formula  space group  method  κ$_L$ (Slack, 300 K) [W/m-K]
LiNiVO4  P4322  Slack's formula on r2SCAN+U's elastic constants  6.14
ZnInGaSe4  I-4  Slack's formula on r2SCAN+rVV10's elastic constants  3.4
TlV$_3$O$_8$  #11  Slack's formula on r2SCAN's elastic constants  0.4
CNAS (Ca$_3$Al$_3$NbSi$_2$O$_{14}$)  -  Slack's formula on r2SCAN's elastic constants  3.7